Compound & Space group & Method & Remark & Top optical phonon [cm-1] \\
\hline
SrFe2ZrO6 & Imm2 & MACE-MPA-0 (machine-learned potential) & without LO-TO splitting & 583 \\
Pt2CuAl2 & P3m1 & MACE-MPA-0 (machine-learned potential) & without LO-TO splitting & 327 \\